Fr4MnCl6 [P4/m, no. 83] was studied in r²SCAN+U+rVV10, where its bulk elastic modulus equals 19 GPa. HgIn2GeAs4 [Pmn2_1, no. 31] was studied in DFT-r2SCAN, where its bulk elastic modulus equals 59 GPa. Within DFT-r2SCAN, MgNi4Al6SiO16 [I-42d, no. 122] is found to have a bulk elastic modulus of 215 GPa. YMn2Fe2Al8 [Fmmm] was studied in DFT-r2SCAN, where its bulk elastic modulus equals 116 GPa.